DFT results

amorphous HfF4 (a-HfF4), reaction Hf* + 4 F* + 3 Sn(acac)2(g) → Hf vacancy + HfF(acac)3(g) + 3 SnF(acac)(g) at a top Hf atom (originally bonded to 6 F), 1.39 nm² surface cell | HSE06-D3(BJ)//r2SCAN+rVV10 (remark: r2SCAN+rVV10 missed its lab check on which materials etch; one site of one small amorphous model) | overall reaction energy per atom removed: 1.80 eV